unsupported (010) nanosheet comprising 6 cationic layers of orthorhombic Pca21-HfO2, polar axis c, 2×1 cell, bare, doped with 2 N for O and 1 O vacancy per 53 Å² cell, dopants in the second cation layer at the face with the higher vacuum level before doping by r2SCAN on r2SCAN+rVV10 geometries (remark: not checked against measurements) → E_sol (NH3 in, H2O out) 2.673 eV per N, change with doping in E_vac(high) − E_vac(low), with high and low denoting the faces as ranked before doping -0.35 eV